DFT results

CaLaCd2 in Fm-3m, cubic, Sc replacing Ca (ScCa), 25% Sc doping
functional: r²SCAN
D(E) averaged from about 0.4 eV below to about 0.4 eV above EF: 0.712 states/eV per atom